Simulation summary

1. K4BeO3 (P-1): r2SCAN meta-GGA effective mass of electrons 0.54 m_e
2. SmBrClF (R3m): r²SCAN+rVV10 effective mass of electrons 1.00 m_e
3. monoclinic cysteine (P2₁/c, monoclinic): r²SCAN+rVV10 effective mass of electrons 3.60 m_e
4. monoclinic CaSe₂ (C2/c, monoclinic): r²SCAN+rVV10 effective mass of electrons 0.18 m_e
5. monoclinic Ba₃Se₂Br₂ (C2/m, monoclinic): r²SCAN+rVV10 effective mass of electrons 0.67 m_e
6. monoclinic Li₄HfTiO₆ (C2, monoclinic): r2SCAN meta-GGA effective mass of electrons 2.60 m_e
7. KCdBO3 (P63/mmc): r2SCAN meta-GGA effective mass of electrons 0.48 m_e
8. Rb2CuCl4 (Cmce): r²SCAN+rVV10 effective mass of electrons 2.50 m_e
9. monoclinic C₁₂H₁₀O₂S₂ (P2₁/c, monoclinic): r²SCAN+rVV10 effective mass of electrons 1.90 m_e
10. tetragonal PaSiO₄ (I4₁/amd, tetragonal): r2SCAN meta-GGA effective mass of electrons 11.00 m_e
11. tetragonal Ac₂CoFeO₆ (P4/mmm, tetragonal): r²SCAN+U effective mass of electrons 1.30 m_e
12. chalcopyrite ZnSnN2 (I-42d): r2SCAN meta-GGA effective mass of electrons 0.07 m_e
13. monoclinic DySCl (P2₁/c, monoclinic): r2SCAN meta-GGA effective mass of electrons 1.30 m_e
14. monoclinic Rb₂TlPaTe₄ (P2/m, monoclinic): r²SCAN+rVV10 effective mass of electrons 9.70 m_e
15. YFeSbO6 (P312): r²SCAN+U effective mass of electrons 3.40 m_e
16. monoclinic Na₂Tl₃Br₅ (C2/m, monoclinic): r²SCAN+rVV10 effective mass of electrons 0.46 m_e